{"compound": "ZrCu5P", "space_group": "P4/mmm, No. 123", "method": "vdW-DF3-opt2", "volume per atom [Å3/atom]": 14.2}
{"compound": "RhCu2In", "space_group": "P4/mmm", "method": "PBEsol", "directionally averaged resistivity–mean free path product [10⁻¹⁶ Ω m²]": 16.20, "basal-plane ρλ [10⁻¹⁶ Ω m²]": 13.88, "(ρλ)_c [10⁻¹⁶ Ω m²]": 24.31, "isotropic Poisson ratio (VRH)": 0.314, "polycrystalline longitudinal sound velocity [km/s]": 5.032, "transverse sound velocity vt of the polycrystalline aggregate [km/s]": 2.622}